According to DFT-HSE06, BaSr2Pb3Se6 in C2/m has a mean separation ⟨d⟩ between selenium and its 6 closest neighbors of 3.148 Å.
According to DFT-r2SCAN, K2SnHfTe2Se2 in No. 10 has a mean separation ⟨d⟩ between selenium and its 6 closest neighbors of 3.212 Å and a mean separation ⟨d⟩ between tellurium and its 6 closest neighbors of 3.186 Å.